Computed values

Compound & Space group & Case & Theory & Calculated E$_{g}$ [eV] \\
\hline
ordered Hf$_{0.5}$Zr$_{0.5}$O$_{2}$(001) surface & P2$_{1}$ & slab thickness = 5.2 Å & PBE0@PBE & 5.12 \\